Crystal & Space group & Case & Functional & Remark & Result \\
\hline
As4Ca3Ge2 & P21/c, no. 14 & Vac_Ge defect, 4e site, x = 0.21, y = 0.63, z = 0.03, in the growth limit that most favours the defect & r²SCAN with HSE06 band edges & further charges may be stable & formation energy with the Fermi level at midgap 1.43 eV \\
Cl6K2Ru & C2/m, no. 12 & (001) slab, outermost layer KCl2, subsurface Cl & r²SCAN+rVV10 & - & surface formation energy 0.2 J m-2 \\
CNY4 & Imma, no. 74 & (101) slab, outermost layer half a plane of N, subsurface 3 Y & r²SCAN & - & mean of the two principal surface stresses (tension positive) 0.1 N/m \\
brannerite-type ZnV2O6 & C2/m & neutral O vacancy, site 4i at 0.35 0 0.89, O-rich & r²SCAN & - & defect formation energy 3.1 eV \\
GeO6Te2 & P21/c, no. 14 & (001) slab, outermost layer half a plane of O, subsurface half a plane of Ge, half a plane of O and O & r²SCAN & - & surface formation energy 0.9 J m-2 \\
o-PSi & - & H_i defect, defect formation energy minimized over growth conditions & r²SCAN+rVV10 with HSE06 band edges & - & E_f(q = +1, EF = E_VBM) 0.38 eV; E_f(q = -1, EF = E_VBM) 2.96 eV \\
Cs3(HSeO4)(SeO4) & P21/m & (001) surface, ending in O over Cs, from the bulk band edges & HSE & - & E_vac − E_CBM 1.3 eV \\
In2Se3 & Imm2, no. 44 & Se_In defect & r²SCAN+rVV10 with HSE06 band edges & - & no. of unpaired e⁻ (charge +1) 0.00; no. of unpaired e⁻ (charge 0) 1; no. of unpaired e⁻ (charge -1) 0.00 \\
IrO12Sr4Ti3 & P4/m, no. 83 & (110) slab, outermost layer Sr4O4, subsurface 2 O and, on the other side, outermost layer 2 O, subsurface Ti3IrO4 & r²SCAN & - & mean surface energy γ 1.28 J m-2; tensile surface stress averaged over both faces and all in-plane directions 2.0 N/m \\
Cr2N & P-31m, no. 162 & Si in dilute solid solution & r²SCAN & it replaces Cr; with a chemical potential of 0.0 eV for the replaced atom & enthalpy of solution from the pure element 1.45 eV \\
β-N4Si3 & P63/m, no. 176 & C_Si-Vac_Si complex & HSE & C_Si–v_Si(-4) may not be converged; C_Si–v_Si can rearrange into a lower defect; v_Si(-4) may not be converged; v_Si can rearrange into a lower defect & pair binding energy (energy cost of separating the pair) for (C_Si–Vac_Si)[4−] formed from C_Si[0] + Vac_Si[4−] 0.96 eV \\
HfSiO4 & - & Au migration by the interstitial mechanism, zircon-type, charge +1 & HSE & this method missed its lab check & barrier height for migration in the [0 0 1] direction 0.15 eV \\
Ag2GeHgSe3Te & Cm, no. 8 & (110) slab, outermost layer half a plane of Te, subsurface Ag and, on the other side, outermost layer half a plane of Te, subsurface Hg & r²SCAN+rVV10 & - & mean surface energy γ 0.47 J m-2; tensile surface stress averaged over both faces and all in-plane directions 0.2 N/m \\
Ti0.5Zr0.5S3 & P21/m & random alloy & r²SCAN+rVV10 & - & ΔEf -1.3 eV atom⁻¹ \\
Mg3P8Si6 & P4332, no. 212 & Ge_P defect, 8c site (0.35, 0.35, 0.35) & r²SCAN with HSE06 band edges & - & zero-phonon line for electron capture in charge state 0 2.01 eV; reorganisation energy λ for electron capture by a centre of charge 0 0.40 eV; mean energy of the phonons coupled to electron capture by a center of charge 0 33 meV; Huang–Rhys factor (lower bound) for electron capture in the 0 charge state 12.0; classical electron capture barrier for charge state 0 1.64 eV; Eem (radiative e⁻ capture, initial charge 0) 1.61 eV \\
Al4GaP5 & Imm2, no. 44 & Cr_Ga defect & r²SCAN with HSE06 band edges & - & trap level Et − Ev (0/+) 0.85 eV; trap depth Ec − Et (0/+) 1.42 eV; trap level Et − Ev (−/0) 1.58 eV; trap depth Ec − Et (−/0) 0.70 eV \\
CdNdNi4 & F-43m, no. 216 & (311) slab, outermost layer half a plane of Ni, subsurface Nd and, on the other side, outermost layer half a plane of Ni, subsurface Cd & r²SCAN & - & mean surface energy γ 1.66 J m-2; tensile surface stress averaged over both faces and all in-plane directions 2.0 N/m \\
As2BaCr2 & I4/mmm, no. 139 & Vac_Cr[0] defect, at the Cr-rich extreme & r²SCAN & - & formation energy before geometry optimization 1.29 eV; ΔM_net 3.4 μB \\
Co3SnB & Pm-3m & (110) surface, ending in 2 Co over CoSnB & r²SCAN & - & work function 4.0 eV \\
fluorite-type O2Th & - & vacancy-mediated oxygen self-diffusion, 2+ charge state & RPA+ on r²SCAN's orbitals & not checked against measurements & migration barrier for a nearest-neighbor hop of 2.80 Å 0.75 eV \\
Mg4O9Sb2 & P-3c1, no. 165 & O_i defect & HSE & - & trap level Et − Ev (+/2+) 0.35 eV; trap depth Ec − Et (+/2+) 4.47 eV; trap level Et − Ev (0/+) 0.67 eV; trap depth Ec − Et (0/+) 4.16 eV; trap level Et − Ev (2−/0) 3.74 eV; trap depth Ec − Et (2−/0) 1.08 eV \\
Bi4O11Ta2 & P-1, no. 2 & W_Ta defect, on the 2i (0.41, 0.2, 0.69) site & r²SCAN with HSE06 band edges & further charges may be stable & no. of unpaired e⁻ (charge +1) 0.00; no. of unpaired e⁻ (charge 0) 1; no. of unpaired e⁻ (charge -1) 2 \\
LuNi0.5Co0.5O3 & Pnma, no. 62 & configurationally random alloy & r²SCAN+U & - & average magnitude of the local Ni spin moment (atomic spheres) 1.11 μB \\
rock-salt CTi & Fm-3m, no. 225 & titanium-vacancy-assisted migration of titanium-site gallium & r²SCAN & The search reached its limit of time before it had tried every likely hop, so a lower path is likelier than usual; In r2SCAN the search met a form with two or more host atoms on other elements' sites, 3.9 eV under the path's top; The C atoms round a vacancy of Ti can bond to each other in many ways, of which a search meets only some & migration barrier in all three dimensions 7.01 eV \\